Computed values

Within RPBE//rev-vdW-DF2, CH3CHO* dissociation to CH2CHO* + H* at the (0001) surface of ruthenium (remark: not checked against measurements) is found to have an energy of reaction with all species adsorbed separately of -0.28 eV.